Relaxed structures from a DFT study of Si on P's site at the Ga core of the 90° Shockley partial in GaP (F-43m)

They can include metastable forms and reference structures, such as a clean host or a free molecule. Learned potentials proposed many of the starting structures, and made any amorphous part.

The defect in the dipole's cell (Ga288P287Si, net moment 1 μB), relaxed in r2SCAN:
576
Lattice="18.8726 -18.9398 0.0166 21.1277 18.9398 -0.0294 0 0 15.4207" pbc="T T T"
Ga 21.849 -15.372 0.011
Ga 17.306 -12.218 0.01
P 10.565 -9.87 0.026
P 17.277 -9.853 0.007
Ga 19.507 -9.067 0.006
P 19.546 -6.703 0.007
P 26.159 -6.716 0.002
Ga 28.376 -5.962 0.022
Ga 8.274 -5.885 0.01
Ga 15.1 -5.899 0.001
Ga 21.773 -5.913 0.003
P 28.438 -3.594 0.016
P 8.17 -3.525 0.032
P 15.235 -3.538 -0.001
P 21.898 -3.548 0.001
Ga 3.654 -2.763 0.007
Ga 17.5 -2.755 0.003
Ga 24.127 -2.754 -0.006
P 3.324 -0.397 0.042
P 17.829 -0.404 0
Ga 1.067 0.401 0
P 34.082 2.714 0.002
P 7.336 2.793 -0.005
P 20.337 2.761 -0.003
P 13.817 2.887 0
Ga 16.01 3.61 0.004
Ga 22.577 3.564 -0.006
Ga 36.308 3.566 -0.015
P 22.684 5.923 -0.002
P 29.433 5.863 0.034
P 16.076 5.952 0.009
Ga 18.282 6.723 0
Ga 24.925 6.706 0.002
Ga 31.681 6.684 0.003
P 11.67 9.056 -0.008
P 18.298 9.076 0.004
P 24.958 9.072 -0.002
Ga 13.88 9.815 0.029
Ga 20.508 9.869 -0.005
Ga 27.196 9.867 0.006
P 20.466 12.23 -0.01
P 27.168 12.234 -0.01
Ga 16.05 12.945 -0.006
Ga 22.683 13.021 -0.015
P 22.561 15.383 -0.021
Ga 18.124 16.15 -0.023
Ga 7.581 0.419 0.071
Ga 29.417 3.476 0.089
P 13.852 12.161 0.07
Ga 30.659 -2.893 0.224
Ga 13.391 0.586 0.233
P 31.261 -0.6 0.748
Ga 11.169 0.586 1.309
P 33.328 -0.6 1.64
P 11.777 -3.433 1.792
P 10.558 2.833 1.834
P 16.326 -16.169 1.931
Ga 18.544 -15.369 1.935
P 18.43 -13.011 1.933
P 25.04 -12.974 1.915
Ga 13.916 -12.251 1.939
Ga 20.647 -12.221 1.933
P 13.912 -9.865 1.934
P 20.614 -9.861 1.93
P 27.218 -9.854 1.918
Ga 16.156 -9.066 1.938
Ga 22.827 -9.068 1.93
Ga 29.439 -9.137 1.931
P 29.431 -6.803 1.937
P 16.198 -6.694 1.941
P 22.858 -6.71 1.929
P 9.454 -6.637 1.939
Ga 18.444 -5.912 1.936
Ga 25.073 -5.936 1.927
Ga 11.713 -5.822 1.875
P 25.168 -3.574 1.923
P 4.824 -3.529 1.946
P 18.575 -3.546 1.941
Ga 33.749 -2.922 1.931
Ga 27.381 -2.822 1.937
Ga 14.126 -2.702 1.905
Ga 20.821 -2.748 1.927
P 27.706 -0.462 1.868
P 21.143 -0.393 1.908
Ga 23.407 0.408 1.858
Ga 37.759 0.412 1.885
P 4.071 2.764 1.919
P 17.045 2.761 1.93
P 23.699 2.76 1.911
Ga 32.841 3.433 1.932
Ga 25.979 3.526 1.919
Ga 6.234 3.621 1.899
Ga 19.259 3.558 1.929
Ga 12.72 3.674 1.905
P 32.797 5.834 1.921
P 19.363 5.919 1.928
P 26.056 5.898 1.924
P 12.766 6.001 1.929
Ga 8.366 6.749 1.881
Ga 14.983 6.719 1.937
Ga 21.582 6.718 1.927
P 21.615 9.081 1.925
P 28.337 9.066 1.937
Ga 17.19 9.846 1.933
Ga 23.843 9.875 1.924
P 17.149 12.199 1.931
P 23.813 12.241 1.917
Ga 19.348 13.003 1.919
Ga 26.046 13.044 1.919
P 19.23 15.362 1.906
Ga 21.423 16.168 1.902
P 21.114 18.532 1.891
Ga 9.445 -9.03 1.952
Ga 31.627 -6.056 2.04
Ga 7.065 -2.699 1.982
P 14.636 -0.383 1.979
Ga 4.445 0.405 1.974
Ga 16.833 0.397 1.953
Ga 28.313 6.677 1.964
P 14.986 9.061 1.951
P 6.727 -0.336 2.1
P 30.492 2.654 2.067
P 31.585 -3.717 2.173
Ga 29.859 0.367 2.377
P 11.321 -0.354 3.527
Ga 26.599 0.386 3.747
Ga 34.302 0.386 3.713
Ga 26.115 -9.108 3.849
P 12.817 -6.633 3.836
Ga 24.119 -2.765 3.847
Ga 10.755 -2.652 3.77
P 24.392 -0.407 3.822
P 36.598 -0.414 3.753
Ga 1.068 0.403 3.834
P 34.054 2.734 3.836
P 13.747 2.765 3.817
P 7.283 2.89 3.837
Ga 22.591 3.56 3.844
Ga 36.302 3.554 3.823
Ga 9.478 3.661 3.775
P 22.697 5.925 3.849
P 9.468 6 3.797
Ga 24.939 6.716 3.85
P 24.979 9.09 3.848
P 20.457 12.216 3.846
P 27.221 12.291 3.845
Ga 22.672 13.01 3.842
P 22.548 15.37 3.83
Ga 18.12 16.169 3.823
P 19.648 -16.175 3.861
Ga 21.852 -15.376 3.865
P 15.071 -13.023 3.861
P 21.744 -13.018 3.86
Ga 17.305 -12.227 3.86
Ga 23.946 -12.222 3.856
P 10.563 -9.87 3.873
P 17.28 -9.862 3.86
P 23.908 -9.872 3.856
Ga 19.509 -9.073 3.858
Ga 12.796 -9.026 3.855
P 26.117 -6.769 3.856
P 19.549 -6.71 3.859
Ga 28.337 -6.088 3.863
Ga 15.082 -5.873 3.867
Ga 21.773 -5.916 3.856
Ga 8.343 -5.777 3.871
P 28.329 -3.768 3.852
P 21.896 -3.554 3.853
P 34.836 -3.62 3.876
P 15.182 -3.502 3.877
P 8.361 -3.362 3.872
Ga 3.633 -2.771 3.861
Ga 17.472 -2.739 3.866
P 3.292 -0.409 3.853
P 17.827 -0.39 3.916
Ga 13.529 0.386 3.89
Ga 20.082 0.404 3.867
P 27.075 2.716 3.872
P 20.35 2.762 3.852
Ga 15.954 3.546 3.852
P 16.048 5.907 3.861
P 29.428 5.858 3.918
Ga 11.673 6.747 3.853
Ga 18.26 6.695 3.855
Ga 31.682 6.676 3.855
P 11.665 9.082 3.858
P 18.286 9.053 3.856
Ga 13.886 9.804 3.886
Ga 20.497 9.855 3.852
Ga 27.221 9.903 3.857
P 13.868 12.14 3.926
Ga 16.049 12.961 3.865
Ga 29.402 3.471 3.985
Ga 30.445 -2.921 4.103
Ga 7.723 0.582 4.092
P 29.878 -0.614 4.646
Ga 9.942 0.576 5.159
P 27.803 -0.605 5.513
P 33.422 -0.466 5.689
Ga 37.726 0.402 5.696
P 10.524 2.822 5.679
Ga 12.725 3.578 5.749
Ga 8.37 6.739 5.737
P 21.111 18.539 5.725
P 16.302 -16.177 5.783
Ga 18.528 -15.378 5.788
P 18.42 -13.017 5.79
P 25.039 -12.976 5.793
Ga 13.949 -12.212 5.789
Ga 20.639 -12.228 5.788
P 20.606 -9.867 5.789
P 27.22 -9.857 5.776
P 13.928 -9.84 5.78
Ga 16.169 -9.058 5.786
Ga 22.82 -9.077 5.784
Ga 29.435 -9.117 5.803
Ga 9.444 -9.033 5.799
P 29.43 -6.78 5.811
P 16.209 -6.693 5.782
P 22.846 -6.721 5.786
P 9.452 -6.64 5.797
Ga 25.061 -5.961 5.785
Ga 18.452 -5.911 5.785
Ga 11.707 -5.819 5.782
P 4.798 -3.556 5.78
P 18.584 -3.55 5.782
P 25.134 -3.608 5.784
P 11.759 -3.426 5.781
Ga 27.343 -2.913 5.763
Ga 20.828 -2.752 5.781
Ga 33.731 -2.831 5.789
Ga 7.024 -2.71 5.772
Ga 14.08 -2.682 5.826
P 6.473 -0.39 5.837
P 21.15 -0.399 5.791
Ga 4.288 0.396 5.809
Ga 16.68 0.404 5.837
Ga 23.381 0.418 5.769
P 4.064 2.767 5.779
P 17.025 2.757 5.784
P 23.681 2.769 5.78
Ga 19.252 3.547 5.777
Ga 32.924 3.541 5.802
Ga 6.239 3.617 5.78
Ga 25.946 3.553 5.774
P 12.754 5.933 5.764
P 19.358 5.911 5.781
P 26.045 5.917 5.785
P 32.847 5.905 5.778
Ga 14.964 6.695 5.79
Ga 21.581 6.707 5.776
Ga 28.299 6.701 5.82
P 14.979 9.043 5.809
P 21.612 9.07 5.777
P 28.332 9.081 5.793
Ga 17.186 9.828 5.783
Ga 23.84 9.862 5.776
P 17.154 12.181 5.781
P 23.804 12.225 5.769
Ga 19.346 13.005 5.771
Ga 26.034 13.025 5.77
P 19.226 15.369 5.754
Ga 21.421 16.173 5.754
Ga 31.636 -6.044 5.866
P 31.604 -3.703 5.95
P 14.385 -0.328 5.945
P 30.687 2.702 5.926
Ga 31.285 0.409 6.229
P 9.782 -0.377 7.366
Ga 10.396 -2.679 7.626
P 24.545 -0.406 7.634
Ga 26.85 0.39 7.584
Ga 34.536 0.373 7.571
Ga 9.492 3.639 7.612
P 19.641 -16.175 7.717
Ga 21.844 -15.372 7.715
P 15.074 -13.012 7.72
P 21.748 -13.01 7.716
Ga 17.306 -12.218 7.72
Ga 23.946 -12.191 7.711
P 10.565 -9.869 7.725
P 17.277 -9.853 7.718
P 23.923 -9.841 7.713
Ga 19.507 -9.067 7.716
Ga 26.138 -9.072 7.704
Ga 12.801 -9.045 7.71
P 12.84 -6.667 7.693
P 19.545 -6.703 7.718
P 26.16 -6.717 7.714
Ga 28.376 -5.962 7.732
Ga 8.272 -5.879 7.729
Ga 15.099 -5.898 7.713
Ga 21.773 -5.913 7.715
P 28.439 -3.594 7.727
P 34.831 -3.647 7.703
P 8.167 -3.52 7.698
P 15.232 -3.537 7.708
P 21.898 -3.548 7.713
Ga 3.642 -2.766 7.719
Ga 17.497 -2.755 7.713
Ga 24.127 -2.753 7.705
P 17.82 -0.403 7.723
P 36.74 -0.422 7.657
Ga 1.042 0.399 7.716
Ga 7.582 0.398 7.73
Ga 20.055 0.405 7.701
P 27.112 2.734 7.676
P 34.081 2.713 7.713
P 7.337 2.781 7.68
P 20.335 2.76 7.709
P 13.815 2.886 7.702
Ga 16.007 3.608 7.711
Ga 22.576 3.563 7.706
Ga 36.307 3.566 7.697
P 22.684 5.923 7.709
P 29.433 5.863 7.743
P 9.463 5.977 7.658
P 16.074 5.95 7.717
Ga 11.675 6.716 7.687
Ga 18.28 6.722 7.71
Ga 24.924 6.706 7.714
Ga 31.681 6.684 7.706
P 11.669 9.053 7.7
P 18.296 9.074 7.714
P 24.957 9.071 7.709
Ga 13.879 9.814 7.737
Ga 20.506 9.867 7.705
Ga 27.195 9.867 7.722
P 20.463 12.227 7.7
P 27.167 12.234 7.705
Ga 16.049 12.945 7.704
Ga 22.679 13.017 7.698
P 22.553 15.378 7.68
Ga 18.123 16.149 7.688
P 3.284 -0.405 7.76
Ga 29.417 3.477 7.798
P 13.852 12.16 7.779
Ga 30.659 -2.893 7.935
Ga 13.387 0.587 7.943
P 31.262 -0.6 8.459
Ga 11.149 0.604 8.979
P 33.328 -0.6 9.351
P 11.779 -3.411 9.511
P 10.561 2.846 9.521
P 16.324 -16.169 9.643
Ga 18.542 -15.368 9.646
P 18.429 -13.01 9.645
P 25.045 -12.987 9.626
Ga 13.914 -12.249 9.649
Ga 20.645 -12.219 9.641
P 13.91 -9.863 9.644
P 20.613 -9.86 9.641
P 27.22 -9.86 9.628
Ga 16.154 -9.065 9.648
Ga 22.827 -9.068 9.641
Ga 29.44 -9.139 9.639
P 29.431 -6.805 9.647
P 9.452 -6.655 9.646
P 22.858 -6.71 9.641
Ga 18.441 -5.912 9.646
Ga 25.074 -5.937 9.638
Ga 11.698 -5.806 9.588
P 25.168 -3.574 9.633
P 4.809 -3.531 9.638
Ga 33.75 -2.922 9.643
Ga 27.381 -2.822 9.648
Ga 14.113 -2.707 9.613
Ga 20.819 -2.748 9.637
P 27.707 -0.462 9.578
P 21.142 -0.394 9.62
Ga 23.407 0.407 9.569
Ga 37.755 0.412 9.602
P 4.07 2.774 9.627
P 17.038 2.761 9.641
P 23.697 2.759 9.622
Ga 32.84 3.436 9.641
Ga 25.978 3.524 9.629
Ga 6.247 3.604 9.585
Ga 19.255 3.556 9.64
Ga 12.725 3.682 9.603
P 32.795 5.837 9.629
P 19.36 5.917 9.639
P 26.055 5.896 9.635
P 12.767 6.006 9.634
Ga 8.37 6.742 9.583
Ga 14.984 6.721 9.644
Ga 21.58 6.716 9.637
P 21.612 9.078 9.635
P 28.337 9.063 9.649
Ga 17.19 9.846 9.643
Ga 23.839 9.872 9.636
P 17.15 12.2 9.642
P 23.811 12.237 9.627
Ga 19.348 13.002 9.63
Ga 26.045 13.043 9.64
P 19.232 15.362 9.616
Ga 21.427 16.167 9.613
P 21.108 18.531 9.613
Ga 9.447 -9.033 9.652
P 16.195 -6.693 9.652
P 18.572 -3.547 9.651
Ga 7.057 -2.722 9.689
P 14.603 -0.383 9.705
P 6.688 -0.349 9.748
Ga 4.416 0.419 9.666
Ga 16.811 0.399 9.675
Ga 28.311 6.677 9.674
P 14.987 9.062 9.661
Ga 31.628 -6.056 9.75
P 30.491 2.655 9.777
P 31.586 -3.718 9.883
Ga 29.859 0.367 10.087
P 11.245 -0.334 11.235
Ga 34.301 0.388 11.425
P 12.811 -6.629 11.545
Ga 10.689 -2.653 11.481
P 24.393 -0.408 11.531
P 36.596 -0.414 11.468
Ga 1.078 0.404 11.549
Ga 26.6 0.386 11.457
P 34.052 2.736 11.547
P 13.742 2.783 11.527
P 7.309 2.891 11.545
Ga 36.301 3.555 11.534
Ga 9.507 3.663 11.464
P 9.47 5.999 11.508
P 22.556 15.373 11.541
Ga 18.123 16.169 11.535
P 19.652 -16.174 11.572
Ga 21.852 -15.366 11.571
P 15.069 -13.022 11.571
P 21.745 -13.012 11.57
Ga 17.303 -12.226 11.57
Ga 23.95 -12.227 11.563
P 10.56 -9.87 11.582
P 17.278 -9.862 11.57
P 23.91 -9.875 11.566
Ga 19.507 -9.073 11.569
Ga 26.117 -9.111 11.559
Ga 12.79 -9.021 11.564
P 26.118 -6.771 11.566
P 19.548 -6.711 11.569
Ga 28.337 -6.089 11.573
Ga 15.076 -5.872 11.577
Ga 21.772 -5.916 11.566
Ga 8.345 -5.766 11.581
P 28.329 -3.768 11.562
P 21.894 -3.555 11.562
P 34.839 -3.62 11.587
P 15.178 -3.501 11.586
Si 8.359 -3.36 11.576
Ga 3.647 -2.774 11.572
Ga 24.118 -2.766 11.557
Ga 17.467 -2.741 11.576
P 3.308 -0.406 11.567
P 17.821 -0.392 11.626
Ga 13.486 0.418 11.607
Ga 20.078 0.403 11.577
P 27.075 2.715 11.582
P 20.347 2.759 11.563
Ga 15.957 3.552 11.564
Ga 22.588 3.556 11.554
P 16.047 5.911 11.572
P 22.693 5.921 11.559
P 29.427 5.858 11.629
Ga 11.676 6.749 11.56
Ga 18.26 6.697 11.566
Ga 24.933 6.71 11.56
Ga 31.681 6.679 11.565
P 11.666 9.082 11.568
P 18.286 9.055 11.566
P 24.971 9.08 11.558
Ga 13.887 9.804 11.596
Ga 20.497 9.857 11.563
Ga 27.21 9.898 11.568
P 13.869 12.14 11.637
P 20.459 12.218 11.557
P 27.223 12.27 11.555
Ga 16.049 12.961 11.576
Ga 22.675 13.012 11.553
Ga 7.601 0.575 11.728
Ga 29.402 3.472 11.695
Ga 30.445 -2.922 11.813
P 29.877 -0.614 12.356
Ga 10.07 0.599 13.007
P 27.802 -0.605 13.224
P 33.42 -0.466 13.399
Ga 37.731 0.402 13.407
P 10.521 2.863 13.407
P 21.12 18.54 13.438
P 16.304 -16.176 13.493
Ga 18.53 -15.378 13.497
P 18.42 -13.017 13.5
P 25.046 -12.98 13.501
Ga 13.947 -12.211 13.499
Ga 20.639 -12.227 13.5
P 20.606 -9.866 13.499
P 27.222 -9.858 13.487
P 13.926 -9.839 13.488
Ga 16.167 -9.057 13.496
Ga 22.82 -9.077 13.492
Ga 29.437 -9.117 13.514
Ga 9.447 -9.039 13.519
P 29.431 -6.78 13.522
P 9.452 -6.662 13.508
P 16.208 -6.693 13.491
P 22.846 -6.721 13.495
Ga 25.061 -5.961 13.494
Ga 18.45 -5.912 13.495
Ga 11.697 -5.816 13.491
P 18.582 -3.552 13.491
P 25.134 -3.608 13.493
P 4.802 -3.547 13.506
P 11.773 -3.42 13.478
Ga 27.343 -2.913 13.472
Ga 20.827 -2.753 13.491
Ga 33.731 -2.831 13.499
Ga 7.045 -2.734 13.474
Ga 14.079 -2.685 13.541
P 21.153 -0.4 13.497
Ga 4.319 0.423 13.505
Ga 16.671 0.405 13.543
Ga 23.383 0.417 13.477
P 4.07 2.782 13.485
P 17.022 2.758 13.495
P 23.681 2.768 13.49
Ga 19.251 3.547 13.487
Ga 32.922 3.543 13.514
Ga 6.252 3.613 13.504
Ga 12.745 3.593 13.47
Ga 25.946 3.552 13.485
P 12.754 5.943 13.479
P 19.357 5.912 13.492
P 26.044 5.915 13.495
P 32.844 5.908 13.491
Ga 8.375 6.738 13.451
Ga 14.968 6.699 13.502
Ga 21.58 6.708 13.487
Ga 28.298 6.701 13.531
P 14.98 9.046 13.521
P 21.612 9.071 13.488
P 28.332 9.078 13.502
Ga 17.188 9.831 13.494
Ga 23.84 9.864 13.485
P 17.156 12.183 13.492
P 23.809 12.228 13.479
Ga 19.348 13.007 13.482
Ga 26.041 13.03 13.468
P 19.233 15.371 13.466
Ga 21.431 16.174 13.466
Ga 31.637 -6.044 13.576
P 6.525 -0.387 13.574
P 14.37 -0.324 13.647
P 30.687 2.703 13.637
P 31.604 -3.703 13.66
Ga 31.284 0.409 13.94
P 9.769 -0.396 15.137
Ga 10.405 -2.71 15.321
P 24.545 -0.406 15.343
Ga 26.85 0.39 15.294
Ga 34.535 0.373 15.28
P 19.646 -16.175 15.425
P 15.074 -13.011 15.43
P 21.75 -13.011 15.426
Ga 23.946 -12.189 15.419
P 23.923 -9.839 15.42
Ga 26.138 -9.07 15.414
Ga 12.803 -9.049 15.421
P 12.843 -6.672 15.397
P 34.832 -3.646 15.412
P 36.739 -0.422 15.365
Ga 20.061 0.405 15.405
P 27.112 2.734 15.387
Ga 9.492 3.649 15.362
P 9.464 5.984 15.377
Ga 11.677 6.72 15.407
